| Crystal | System | Theory | Remark | Result |
|---|---|---|---|---|
| the intermediate in the aqueous cleavage of the Si-C bond of Si(OH)3-CH2OH (a cluster model of a low-k film, as made or after a plasma) by HF2⁻ | 3 further explicit waters, etchant at 1 mol/L, associative path; at this point: adduct | ωB97M-V/SMD//B3LYP-D4 | - | Si–C(leaving group) Wiberg bond index 0.73; IAO atomic charge at the Si centre 1.80 e; partial charge on the leaving carbon from intrinsic atomic orbital analysis -0.48 e; Si-F Wiberg bond order (new bond) 0.44 |
| first transition state in the aqueous cleavage of the Si-C bond of Si(OH)3-CH2CH2SiH3 (a cluster model of SiC or SiCO) by OH⁻ | 3 further explicit waters, etchant at 1 mol/L, associative path; at this point: Si-O forms | ωB97M-V/SMD//B3LYP-D4 | - | Si–C(leaving group) Wiberg bond index 0.73; IAO atomic charge at the Si centre 1.80 e; partial charge on the leaving carbon from intrinsic atomic orbital analysis -0.72 e; WBI of the forming Si–O bond 0.23 |
| the intermediate in the aqueous cleavage of the Si-C bond of Si(OH)2F-CH2SiH3 (a cluster model of SiC or SiCO) by water | 3 further explicit waters, in pure water, associative path; at this point: adduct | ωB97M-V/SMD//B3LYP-D4 | - | Si–C(leaving group) Wiberg bond index 0.75; IAO atomic charge at the Si centre 1.81 e; partial charge on the leaving carbon from intrinsic atomic orbital analysis -1.11 e |
| the second transition state in the aqueous oxidation of the Si-C bond of Si(OSiH3)3-CH3 (a cluster model of a low-k organosilicate) by H2O2 | 3 further explicit waters, etchant at 1 mol/L, multistep oxidation; at this point: C-O forms, Si-C breaks and O-O breaks | ωB97M-V/SMD//B3LYP-D4 | probably too high, as this functional overestimates saddles with a long O-O bond | Si–C(leaving group) Wiberg bond index 0.56; IAO atomic charge at the Si centre 1.80 e; partial charge on the leaving carbon from intrinsic atomic orbital analysis -0.79 e |
| second TS in the Si-C bond-breaking reaction of the SiCN model cluster Si(NH₂)₃-CH₂SiH₃ with OH⁻(aq) | 3 further explicit waters, etchant at 1 mol/L, associative path; at this point: Si-C breaks and H transfer | ωB97M-V/SMD//B3LYP-D4 | - | Si–C(leaving group) Wiberg bond index 0.17; IAO atomic charge at the Si centre 1.75 e; partial charge on the leaving carbon from intrinsic atomic orbital analysis -1.22 e |
| intermediate in the aqueous cleavage of the Si-C bond of Si(OSiH3)3-CH3 (a cluster model of a low-k organosilicate) by OH⁻ | 3 further explicit waters, etchant at 1 mol/L, associative path; at this point: adduct | ωB97M-V/SMD//B3LYP-D4 | - | Si–C(leaving group) Wiberg bond index 0.76; IAO atomic charge at the Si centre 1.76 e; partial charge on the leaving carbon from intrinsic atomic orbital analysis -0.91 e |
| Si(NH₂)₃–CH₂SiH₃ in an aqueous environment | before any attack on the bond shown by the dash | ωB97M-V/SMD//B3LYP-D4 | - | Si–C(leaving group) Wiberg bond index 0.75; IAO atomic charge at the Si centre 1.68 e; partial charge on the leaving carbon from intrinsic atomic orbital analysis -1.12 e; HOMO level -9.201 eV; orbital energy of the possibly diffuse LUMO 0.917 eV |
| second transition state in the aqueous cleavage of the Si-C bond of Si(OSiH3)3-CH3 (a cluster model of a low-k organosilicate) by water | 3 further explicit waters, in pure water, associative path; at this point: Si-C breaks and H transfer | ωB97M-V/SMD//B3LYP-D4 | - | Si–C(leaving group) Wiberg bond index 0.44; IAO atomic charge at the Si centre 1.81 e; partial charge on the leaving carbon from intrinsic atomic orbital analysis -0.87 e |
| second transition state in the aqueous cleavage of the Si-C bond of Si(OH)3-CH2SiH3 (a cluster model of SiC or SiCO) by HF2⁻ | 6 further explicit waters, etchant at 1 mol/L, associative path; at this point: Si-C breaks and 3 H transfers | ωB97M-V/SMD//B3LYP-D4 | - | Si–C(leaving group) Wiberg bond index 0.16; IAO atomic charge at the Si centre 1.94 e; partial charge on the leaving carbon from intrinsic atomic orbital analysis -1.22 e |
| second transition state in the aqueous cleavage of the Si-C bond of Si(OH)3-C2H5 (a cluster model of a low-k film, as made or after a plasma) by HF | 3 further explicit waters, etchant at 1 mol/L, associative path; at this point: Si-C breaks and H transfer | ωB97M-V/SMD//B3LYP-D4 | - | Si–C(leaving group) Wiberg bond index 0.41; IAO atomic charge at the Si centre 1.87 e; partial charge on the leaving carbon from intrinsic atomic orbital analysis -0.73 e |
| the intermediate in the aqueous cleavage of the Si-C bond of Si(OH)3-CH3 (a cluster model of a low-k organosilicate) by HF with H3O⁺ | 3 further explicit waters, etchant at 1 mol/L, its parts already together, associative path; at this point: adduct | ωB97M-V/SMD//B3LYP-D4 | - | Si–C(leaving group) Wiberg bond index 0.79; IAO atomic charge at the Si centre 1.84 e; partial charge on the leaving carbon from intrinsic atomic orbital analysis -0.93 e; Si-F Wiberg bond order (new bond) 0.51 |
| second transition state in the aqueous oxidation of the Si-C bond of SiF3-CH3 (a cluster model of a low-k organosilicate) by peracetic acid | 3 further explicit waters, etchant at 1 mol/L, multistep oxidation; at this point: C-O forms, Si-C breaks and O-O breaks | ωB97M-V/SMD//B3LYP-D4 | probably too high, as this functional overestimates saddles with a long O-O bond | Si–C(leaving group) Wiberg bond index 0.49; IAO atomic charge at the Si centre 1.90 e; partial charge on the leaving carbon from intrinsic atomic orbital analysis -0.79 e |
| the intermediate in the aqueous cleavage of the Si-C bond of Si(OH)3-CH2Cl (a cluster model of a low-k film, as made or after a plasma) by HF | 3 further explicit waters, etchant at 1 mol/L, associative path; at this point: adduct | ωB97M-V/SMD//B3LYP-D4 | - | Si–C(leaving group) Wiberg bond index 0.71; IAO atomic charge at the Si centre 1.83 e; partial charge on the leaving carbon from intrinsic atomic orbital analysis -0.69 e; Si-F Wiberg bond order (new bond) 0.46 |
| the transition state in the aqueous cleavage of the Si-C bond of Si(OSiH3)3-CH3 (a cluster model of a low-k organosilicate) by acid hydrolysis with H3O⁺ | 3 further explicit waters, etchant at 1 mol/L, direct path with no adduct; at this point: Si-O forms, Si-C breaks and 3 H transfers | ωB97M-V/SMD//B3LYP-D4 | - | Si–C(leaving group) Wiberg bond index 0.45; IAO atomic charge at the Si centre 1.93 e; partial charge on the leaving carbon from intrinsic atomic orbital analysis -0.89 e; WBI of the forming Si–O bond 0.03 |
| first transition state in the aqueous cleavage of the Si-C bond of Si(CH2SiH3)F2-CH2SiH3 (a cluster model of SiC or SiCO) by OH⁻ | 3 further explicit waters, etchant at 1 mol/L, associative path; at this point: Si-O forms and H transfer | ωB97M-V/SMD//B3LYP-D4 | - | Si–C(leaving group) Wiberg bond index 0.81; IAO atomic charge at the Si centre 1.78 e; partial charge on the leaving carbon from intrinsic atomic orbital analysis -1.11 e; WBI of the forming Si–O bond 0.17 |
| intermediate in the aqueous cleavage of the Si-C bond of SiF3-CH3 (a cluster model of a low-k organosilicate) by F⁻ | 3 further explicit waters, etchant at 1 mol/L, associative path; at this point: adduct | ωB97M-V/SMD//B3LYP-D4 | - | Si–C(leaving group) Wiberg bond index 0.73; IAO atomic charge at the Si centre 1.90 e; partial charge on the leaving carbon from intrinsic atomic orbital analysis -0.93 e; Si-O Wiberg bond order (new bond) 0.32 |